Task: estimate the RPBE//rev-vdW-DF2 result for the step from cyclo[C(CHCH3)CHCHCHCHCH]* and O* (initial state) to cyclo[C(CHCH2)CHCHCHCHCH]* and OH* (final state) on the Ru(0001) facet (remark: not checked against measurements).
Answer: ΔE of reaction with adsorbates at infinite separation 0.57 eV

Q: What does PBEsol on r²SCAN geometries give for slip by 1/3[-1-123] on (11-22) in CdS (P63mc) (between atomic planes 1.34 Å apart) (remark: not checked against measurements)?
A: The unstable stacking fault energy γ_usf with in-plane relaxation also allowed is 890 mJ/m².

Task: estimate the rev-vdW-DF2 result for the reaction C2H5* → C2H4* + H* on Si-terminated C49-TiSi2(021) (axes a < c < b) (remark: this method missed its lab check).
Answer: barrier height from the adsorbed reactant to the transition state 1.59 eV

Q: What does PBEsol (partly with r²SCAN force constants) + T-matrix and Boltzmann transport give for Al_i in 3C-SiC (charge +3, no free-carrier scattering, 1e20 defects/cm³) (remark: the same calculation in r2SCAN missed its lab check on dopants that give free carriers; the defect's scattering is probably a little low; may not be converged in the phonon mesh)?
A: The κ_lat at 300 K with boundary scattering (L = 20 nm) is 26.7 W m-1 K-1, the κ_lat at 300 K with boundary scattering (L = 100 nm) is 59.4 W m-1 K-1 and the κ_lat at 300 K with boundary scattering (L = 1000 nm) is 125 W m-1 K-1.

Q: What does r²SCAN+rVV10 give for the reaction C3H9OSi* + H2 → C3H10OSi + H* at a full inhibitor layer of (dimethylamino)trimethylsilane (bound by SiMe3(NMe2) + H* → SiC3H9* + C2H7N; 3.0 per nm²) on hydroxylated monoclinic ZrO2(-111) with 4.5 bridging OH nm⁻² (1.33 nm² cell)?
A: The Bader partial charge on the reacting Zr atom in the transition-state structure is 2.64 e and the Bader partial charge on the reacting O atom in the transition-state structure is -1.47 e.

Task: estimate the PBEsol (partly with r²SCAN force constants) + T-matrix and Boltzmann transport result for P_Ga in beta-Ga2O3 (tetrahedral Ga site, charge +2, no free-carrier scattering, 1e20 defects/cm³, axes b < c < a) (remark: the same calculation in r2SCAN missed its lab check on dopants that give free carriers; the defect's scattering is probably a little low).
Answer: κL along a at 300 K 11.1 W m-1 K-1, κph (∥ b, T = 300 K) 17.5 W m-1 K-1 and lattice thermal conductivity perpendicular to the ab plane at 300 K 14.5 W m-1 K-1

Task: estimate the r²SCAN+rVV10 result for the reaction Hf(NMe2)4 → C8H23HfN4* + H* (by C-H scission, on the surface's metal atoms; Hf(NMe2)4 = tetrakis(dimethylamido)hafnium) on bare TiN(100) surface (1.16 nm² cell) (remark: this method missed its lab check on barriers; crowded by its periodic images).
Answer: surface reaction barrier starting from the adsorbed state 0.97 eV and apparent activation energy relative to the separated reactants -2.06 eV

Task: estimate the HSE06 hybrid DFT result for O_Se in free-standing puckered monolayer SnSe (remark: the defect holds the carrier little better than the perfect sheet does; such values missed their lab check).
Answer: (2-/0) defect level above the top of the valence band 1.63 eV, (2-/0) defect level below the bottom of the conduction band -0.03 eV and Fermi-level position of the 0/-2 charge-state transition, with the vacuum level as zero -3.14 eV

Task: estimate the r2SCAN meta-GGA result for a-In-Ga-Zn-O (In:Ga:Zn = 4:1:1) containing an H_i defect (mean over O sites bonded to 1 In + 2 Ga + 1 Zn) (remark: a learned potential made the glass; not checked against measurements).
Answer: relative site energy versus the average O site (q = +1) 0.23 eV

Task: estimate the r2SCAN meta-GGA result for an O vacancy filled by one H in amorphous In-Ga-Zn oxide, In:Ga:Zn atomic ratio 1:1:4 (charge +1, with H bonded to Zn at 1.74 Å, Zn at 1.77 Å, Zn at 2.15 Å, and 2.95 Å from the nearest O) (remark: a learned potential made the glass; this method's wavenumbers just missed their lab check).
Answer: top harmonic frequency among the H vibrations 1206 cm^-1 and Bader net charge on hydrogen -0.45 e

Task: estimate the PBEsol + Boltzmann transport with a constant mean free path result for Al2Y (Fd-3m) (r2SCAN structure) (remark: the same calculation in r2SCAN missed its lab check).
Answer: 295 K Hall concentration (unsigned, from the mean Hall coefficient) 2.89 ×10²² cm⁻³ and Hall mobility per nanometre of carrier mean free path (T = 295 K) 1.27 cm² V⁻¹ s⁻¹

Q: What does r²SCAN+rVV10 give for the removal of one surface atom as PH3(g) on initially bare InP(110), after adsorbing 12.2 H per nm² (1.47 nm² cell) (remark: not checked against measurements; a rebuilt layer, which a real surface needn't reach; an upper bound)?
A: The energy of removal at the most favourable site found, using surface ligands where any are needed is 0.25 eV.

Task: estimate the transition-state theory on rev-vdW-DF2//r²SCAN+rVV10 result for the reaction Mo(CO)6 → Mo(CO)5* + CO at a full inhibitor layer of pivalic acid (bound by tBuCOOH + NH2* → C5H9O2* + NH3; 3.4 per nm²), less one molecule per cell, on a-Si3N4 with 4.3 NH2/nm² and 4.3 NH/nm² (1.16 nm² cell, gas at 10 Pa) (remark: not checked against measurements; its edge-sharing tetrahedra may be unusually reactive; one patch of a glass that a learned potential made; the slab has a lower form; with estimated vibrations).
Answer: log10 of the site-normalised net rate (s⁻¹) at 150 °C, parallel reactions not considered -17.4, log10 of the site-normalised net rate (s⁻¹) at 250 °C, parallel reactions not considered -14.2 and log10 of the site-normalised net rate (s⁻¹) at 350 °C, parallel reactions not considered -11.9

Q: What does HSE06//r²SCAN+rVV10 give for the reaction OH(surface) + 1/2 F2(g) → F(surface) + 1/2 O2(g) + 1/2 H2(g) on hydroxylated monoclinic HfO2(-111), with 2.3 terminal OH and 2.3 bridging OH per nm², after replacing 0.8 OH per nm² by F (1.31 nm² cell) (remark: not checked against measurements)?
A: The mean reaction energy between zero coverage and this coverage is -0.91 eV.

Task: estimate the optB88-vdW//rev-vdW-DF2 result for the reaction CH3CCHC(CH2)O* → CH3CCHCCH2* + O* on Al/Co-terminated CoAl(110) (remark: not checked against measurements).
Answer: ΔE of reaction with adsorbates at infinite separation -0.71 eV

Q: What does optB88-vdW//rev-vdW-DF2 give for the reaction CHCO* → CHC* + O* on Cu(111) (remark: the same calculation in rev-vdW-DF2 missed its lab check)?
A: The barrier height from the adsorbed reactant to the transition state is 2.33 eV.

Q: What does HSE06 ΔSCF on r²SCAN+rVV10 geometries give for a C atom (in C2H4O2; bonded to 2 O and C, and to Si of the surface) of reacted acetic acid (inserted into a surface Si-Si bond) on Si(100)-(2×1) with every dimer capped by one OH and one H, the OH groups aligned on one side of the row (coverage 0.85 per nm²) (remark: not checked against measurements; other products may be lower)?
A: The C 1s core-level shift with respect to C bound to 2 O and another C in gaseous AcOH is -3.64 eV.

Q: What does HISS give for a-InGaZnO (In:Ga:Zn = 2:1:3) with one O atom replaced by N (at an O site originally bonded to Ga at 1.78 Å, Zn at 1.88 Å, Zn at 1.97 Å) (remark: a learned potential made the glass; not checked against measurements, and a related check on crystals missed; one site in one model)?
A: The reaction energy for filling the oxygen vacancy with ½N2 (charge state 0 → -1, Fermi level at the CBM, negative if favorable) is 0.39 eV and the reaction energy for filling the oxygen vacancy with ½N2 (charge state +2 → -1, Fermi level at the CBM, negative if favorable) is -0.69 eV.

Q: What does HSE06-D3(BJ)//r²SCAN+rVV10 give for bis(cyclopentadienyl)dimethylhafnium adsorbed on a full inhibitor layer of (dimethylamino)trimethylsilane (bound by SiMe3(NMe2) + H* → SiC3H9* + C2H7N; 2.8 per nm²), less one molecule per cell, on amorphous SiO2 with 4.1 OH per 100 Å² of surface (1.45 nm² cell) (remark: not checked against measurements; one patch of a glass that a learned potential made; the slab has a lower form)?
A: The energy of molecular adsorption, with negative values meaning bound is -0.86 eV.

Q: What does r²SCAN-D4//ωB97X-D3(BJ) give for the gas-phase dissociative electron attachment e⁻ + c-C4H2F4 → C4H2F3 (SMILES F[C]1C=CC1(F)F) + F⁻ (parent molecule: 3,3,4,4-tetrafluorocyclobutene) (remark: not checked against measurements)?
A: The thermodynamic threshold energy at 0 K is 1.39 eV.

Q: What does r2SCAN meta-GGA give for Y on Li's site in ferroelectric LiTaO3 (R3c) (remark: this charge state isn't settled)?
A: The minimum Y–O interatomic distance in charge state +1 is 2.15 angstrom and the Y off-site displacement, q = +1 is 0.25 angstrom.

Q: What does r²SCAN+rVV10//rev-vdW-DF2 give for the elementary step IrF3* + * → IrF2* + F* on Ir(111) (remark: this method puts whole depositions too far uphill)?
A: The ΔE of reaction with adsorbates at infinite separation is 0.44 eV.

Q: What does HSE06-D3(BJ)//r²SCAN+rVV10 give for the etch step *OH + *OH → *O + H2O(g) (H2O forming from OH and a neighbouring OH; once the site has reacted with 2 HF) on pristine rutile TiO2(110) (1.15 nm² cell) (remark: not checked against measurements; a better way to the gas may need less; sensitive to the slab's thickness)?
A: The product desorption energy is 1.59 eV.

Task: estimate the r²SCAN+SOC result for Ir5 Sn7 (I4mm) (r2SCAN structure).
Answer: ballistic conductance per unit area across the (001) plane 0.209 ×10¹⁵ S/m², ballistic conductance per unit area across the (100) plane 0.271 ×10¹⁵ S/m², ballistic conductance per unit area across the (110) plane 0.278 ×10¹⁵ S/m², ballistic conductance per unit area across the (101) plane 0.242 ×10¹⁵ S/m² and ballistic conductance per unit area across the (111) plane 0.255 ×10¹⁵ S/m²

Task: estimate the ωB97M-V/C-PCM//B3LYP-D4 result for the Ge–H oxidation reaction of GeH(GeH3)2-H (a model cluster for germanium) with the HO2⁻ ion in aqueous solution (6 further explicit waters, etchant at 1 mol/L, one-step oxidation) (remark: this method missed its lab check; the change with temperature is unreliable; probably too high, as this functional overestimates saddles with a long O-O bond; ωB97M-V's barriers for Ge and SiGe are far above those from measured etch rates).
Answer: log10 of the Eyring rate constant per bond (s⁻¹) at 80 °C and 1 M etchant -10.5

Task: estimate the PBE0-D3(BJ)//ωB97X-D3(BJ) result for the gas-phase dissociative electron attachment e⁻ + SnCl2(OH) → SnCl(OH) + Cl⁻ (remark: not checked against measurements).
Answer: thermodynamic threshold energy at 0 K -1.67 eV

Q: What does r2SCAN meta-GGA give for Fe_i in C (Fd-3m) (charge -2)?
A: The shortest Fe–C interatomic distance is 1.68 angstrom, the Fe–C stretching force constant for the nearest C atom is 36.9 eV/Å², the d(Fe–C) for the 2nd–3rd nearest C atoms is 1.79 angstrom, the k_stretch(Fe–C) for the 2nd–3rd closest C atoms to Fe is 22.1 eV/Å², the Fe–C distance (4th nearest C atom) is 1.80 angstrom and the k_stretch(Fe–C) for the 4th nearest C is 20.9 eV/Å².

Task: estimate the rev-vdW-DF2 result for MoO2(NH3)Cl2 bound to the (001) face of β-Mo2N terminated by both molybdenum and nitrogen.
Answer: total net Bader charge summed over the adsorbate atoms -1.42 e, ΔΦ upon adsorption (1 adsorbate per 1.08 nm²) -0.63 eV and highest harmonic wavenumber of the adsorbate 3483 cm^-1

Q: What does rev-vdW-DF2 give for the fragmentation of surface-bound SiCl3CH3 into surface-bound CH3 and SiCl3 on the silicon-terminated (10-11) face of MoSi2 in its hexagonal form (remark: not checked against measurements)?
A: The ΔE of reaction with adsorbates at infinite separation is -0.24 eV.

Task: estimate the RPBE//rev-vdW-DF2 result for the reaction Ni(iPr-amd)2* → Ni(CH3CH(CH3)NC(CH3)NC(CH3)CH3)(iPr-amd)* + H* on Al/Ni-terminated NiAl(110) precovered with 0.6 iPr-amd per nm² (1.64 nm² cell, iPr-amd: N,N'-diisopropylacetamidinate) (remark: the clean surface was searched harder than the layer; it binds differently on the clean surface).
Answer: transition-state energy relative to that on the clean surface, both referenced to the gas phase 0.30 eV

Task: estimate the DFT-LDA result for Pca2_1 HfO2:(La,Si) with 6.25% La and 3.12% Si on the cation sublattice and 1.56% charge-compensating V_O on the O sublattice (stress-free, one quasi-random Hf29La2SiO63 cell, single domain, axis 1 the long one and 3 along the polarization as counted from fluorite) (remark: not checked against measurements; a more distorted form of the stress-free polar phase is lower).
Answer: elastic stiffness coefficient c11 (Voigt notation) 363 GPa, elastic stiffness coefficient c22 (Voigt notation) 385 GPa, elastic stiffness coefficient c33 (Voigt notation) 382 GPa, elastic stiffness coefficient c23 (Voigt notation) 142 GPa, elastic stiffness coefficient c13 (Voigt notation) 136 GPa and elastic stiffness coefficient c12 (Voigt notation) 156 GPa

Task: estimate the rev-vdW-DF2 result for breakdown of CHCC already adsorbed on Al-terminated θ-CuAl2(001) into co-products CH* and C2*.
Answer: length of the breaking C-C bond at the TS 2.05 angstrom, magnitude of the TS imaginary frequency with the slab atoms held fixed 294 cm^-1, Bader charge on the adsorbate in the transition state (net) -3.77 e and ZPE difference between transition state and initial state -0.09 eV